Simulation summary

When Ru₂TiCN₂ (Cm) (on the lattice of TiMo2CN2) is calculated with PBEsol, the average nearest-neighbor distance is 2.088 angstrom and the mean distance between the ruthenium site and the 6 closest atoms is 2.171 angstrom.

When AuSr₂O₂Br (R3̄m) (on the lattice of Sr2AgO2Br) is calculated with r2SCAN, the average nearest-neighbor distance is 2.357 angstrom and the mean distance between the gold site and the 2 closest atoms is 2.014 angstrom.

When Zr3Ti3C4 (C2) (on the lattice of Zr3Mo3C4) is calculated with r2SCAN, the average nearest-neighbor distance is 2.165 angstrom and the mean distance between the titanium site and the 4 closest atoms is 2.188 angstrom.

When SbS₂ (C2/m) (+1% biaxial strain in the (001) plane, other dimensions held) is calculated with r²SCAN+D3(BJ), the average nearest-neighbor distance is 2.318 angstrom and the longest S–X distance (X = first-shell neighbor) is 2.733 angstrom.